Calculated properties

compound, system, theory, remark, Bader charge on Ir in the ground state [e], "final-state Bader charge of Ir, including the core-hole charge [e]", full span of initial-state Ir 4f7/2 XPS shifts within the set of like atoms (highest − lowest) [eV]
pristine Ir(111), "surface Ir atom (bonded to H and 9 Ir, and to Si of the adsorbate; 0.1 Å above the adsorbate-free surface's top heavy atom; one of 3 alike) beside reacted SiH3(NEt2) (split into C4H10NSi (on Ir) and 3 × H (on Ir)), adsorbed at a surface density of 0.98 × 10¹⁴ per cm²", r2SCAN on r2SCAN+rVV10 geometries, other products may be lower, -0.47, -0.56, 0.18